crystal & symmetry & method & remark & bulk elastic modulus [GPa] \\
\hline
SnGeSc2S5 & R3m, No. 160 & rVV10 & - & 31 \\
LuLaO$_3$ & P$\bar{6}$m2 & GGA-PBEsol & - & 110 \\
Mg$_3$CaGe$_8$ & R$\bar{3}$m & MACE-MPA-0 (machine-learned potential) & - & 52 \\
TaWS$_2$Se$_2$ & P$\bar{6}$m2 & rVV10 & - & 53 \\
La3SnN & Imm2 & MACE-MPA-0 (machine-learned potential) & - & 40 \\
CoYC$_2$ & Amm2 & r²SCAN & - & 179 \\
delafossite AlAgO$_2$ & R$\bar{3}$m & GGA-PBEsol & - & 171 \\
TlAuScLi & F$\bar{4}$3m & PET-MAD-S 1.6 (machine-learned potential) & - & 71 \\
Mg4Au4Al3Ga & P-43m & GGA-PBEsol & - & 82 \\
AgSr$_2$P & R$\bar{3}$m & MACE-MPA-0 (machine-learned potential) & - & 30 \\
BaAu & P63/mmc & HSE06 & - & 19 \\
AlAu$_3$Ag & Cm & PET-OMAD-S (machine-learned potential) & - & 134 \\
RhAgCs$_2$Cl$_6$ & Fm$\bar{3}$m & PET-OMat-S (machine-learned potential) & - & 28 \\
Fe2RuGa3 & P4/mmm & SevenNet-l3i5 (machine-learned potential) & - & 159 \\
Rb3AgI2 & Immm & HSE03 & - & 8 \\
V2Si & I4/mcm & GGA-PBEsol & - & 202 \\
KGaO2 & P-3m1 & GGA-PBEsol & - & 116 \\
Al$_2$RaBr$_6$ & R3 & rVV10 & - & 11 \\
ScAs$_3$Te$_6$ & R3m & PET-OMAD-S+D3(BJ) (machine-learned potential) & - & 51 \\
MnLa$_2$O$_4$ & I4/mmm & PET-OMat-S (machine-learned potential) & not the ground state & 118 \\
VTi & P2$_1$/m & PET-OMat-S (machine-learned potential) & - & 126 \\
Pd$_2$LuBaP$_2$ & P$\bar{3}$m1 & PET-OMat-S (machine-learned potential) & - & 87 \\
TiLi$_2$Se$_3$ & Imm2 & GGA-PBEsol & - & 29 \\
In5GaSb6 & P31m & PET-MAD-S 1.6 (machine-learned potential) & - & 44 \\